Computed values

* MgS in P63mc, started as P63mc: vdW-DF3-opt2 structural energy difference relative to the P3m1 form -1.65 meV per atom
* AuPbBi in F4̄3m: RPA@r2SCAN structural energy difference relative to the P3m1 form -38.88 meV per atom
* TeAsI in C2/m: LDA (remark: doubtful: it includes the strain energy of another functional's geometry) structural energy difference relative to the P3m1 form 26.42 meV per atom
* PbHgSe2 in R-3m: RPA@r2SCAN structural energy difference relative to the P3m1 form 39.97 meV per atom
* zinc-blende CdS in F-43m: LDA structural energy difference relative to the P3m1 form -0.94 meV per atom
* ordered Si₀.₅Sn₀.₅ in Pm3̄m: GFN1-xTB (tight binding) structural energy difference relative to the P3m1 form -210.3 meV per atom
* wurtzite ZnS in P63mc: PBEsol structural energy difference relative to the P3m1 form 1.57 meV per atom
* cuprous hexafluoroantimonate (CuSbF₆) in P3̄1c: LDA+U (remark: doubtful: it includes the strain energy of another functional's geometry) structural energy difference relative to the P3m1 form -113.9 meV per atom
* 4H-carborundum, initial symmetry P63mc: OFR2 structural energy difference relative to the P3m1 form 0.23 meV per atom
* ScAgSe₂ in P2₁2₁2₁: optB86b-vdW (remark: doubtful: it includes the strain energy of another functional's geometry) structural energy difference relative to the P3m1 form -20.32 meV per atom